Computed values

According to r2SCAN + T-matrix and Boltzmann transport, a Be atom occupying an In lattice site in ZnInGaO4 (IGZO) in R3m (ordered supercell, defect charge -1, Be displaced from the lattice site after relaxation, defect density 1e20 cm^-3, excluding scattering by free carriers) (remark: this method missed its lab check on dopants that give free carriers; the real, disordered material conducts heat much less well) has a mean phonon-defect scattering rate from the mass change alone (0.5 THz) of 0.013 ns⁻¹, a mean phonon-defect scattering rate from the mass change alone (1 THz) of 0.18 ns⁻¹, a mean phonon-defect scattering rate from the mass change alone (1.5 THz) of 0.88 ns⁻¹, a mean phonon-defect scattering rate from the mass change alone (2 THz) of 1.8 ns⁻¹, a mean phonon-defect scattering rate from the mass change alone (3 THz) of 13 ns⁻¹ and a mean phonon-defect scattering rate from the mass change alone (4 THz) of 31 ns⁻¹.
At the PBEsol (partly with r2SCAN force constants) + T-matrix and Boltzmann transport level, a Ta atom occupying a Ga lattice site in β-gallia in C2/m (q = +2 defects on Ga(oct) sites at 1E20/cm³, excl. free-carrier scattering) (remark: the same calculation in r2SCAN missed its lab check on dopants that give free carriers) shows a mean phonon-defect scattering rate from the mass change alone (1.5 THz) of 2.0 ns⁻¹, a mean phonon-defect scattering rate from the mass change alone (2 THz) of 12 ns⁻¹, a mean phonon-defect scattering rate from the mass change alone (3 THz) of 73 ns⁻¹, a mean phonon-defect scattering rate from the mass change alone (4 THz) of 48 ns⁻¹ and a mean phonon-defect scattering rate from the mass change alone (6 THz) of 22 ns⁻¹.
At the PBEsol (partly with r2SCAN force constants) + T-matrix and Boltzmann transport level, a Co atom occupying a C lattice site in 4H-carborundum (4H phase, k site of the C sublattice, net charge -1, off-center relaxation of Co to a vacancy–interstitial-type geometry, N_def = 1 x 10^20 cm^-3, no phonon scattering by free electrons or holes) (remark: the same calculation in r2SCAN missed its lab check on dopants that give free carriers; from a small supercell, whose images affect the defect strongly) shows a mean phonon-defect scattering rate from the mass change alone (2 THz) of 0.26 ns⁻¹, a mean phonon-defect scattering rate from the mass change alone (3 THz) of 1.6 ns⁻¹, a mean phonon-defect scattering rate from the mass change alone (4 THz) of 7.0 ns⁻¹, a mean phonon-defect scattering rate from the mass change alone (6 THz) of 100 ns⁻¹, a mean phonon-defect scattering rate from the mass change alone (8 THz) of 93 ns⁻¹ and a mean phonon-defect scattering rate from the mass change alone (12 THz) of 50 ns⁻¹.
According to HSE06 (partly with r2SCAN force constants) + T-matrix and Boltzmann transport, a Hf atom occupying a Zn lattice site in wurtzite zinc monoxide (1E20 defects/cc, defect charge +2, free-carrier scattering off) (remark: the same calculation in r2SCAN missed its lab check on dopants that give free carriers; the change in the bonds probably reaches beyond the atoms calculated; the longest shear waves are probably too slow) has a mean phonon-defect scattering rate from the mass change alone (0.5 THz) of 0.035 ns⁻¹ and a mean phonon-defect scattering rate from the mass change alone (1 THz) of 0.65 ns⁻¹.
At the HSE06 (partly with r2SCAN force constants) + T-matrix and Boltzmann transport level, B on Al's site in wurtzite AlN in P63mc (neutral, 1e20 defects/cm³) (remark: the same calculation in r2SCAN missed its lab check) shows a mean phonon-defect scattering rate from the mass change alone (2 THz) of 0.040 ns⁻¹, a mean phonon-defect scattering rate from the mass change alone (3 THz) of 0.20 ns⁻¹, a mean phonon-defect scattering rate from the mass change alone (4 THz) of 0.60 ns⁻¹, a mean phonon-defect scattering rate from the mass change alone (6 THz) of 3.1 ns⁻¹, a mean phonon-defect scattering rate from the mass change alone (8 THz) of 18 ns⁻¹ and a mean phonon-defect scattering rate from the mass change alone (12 THz) of 64 ns⁻¹.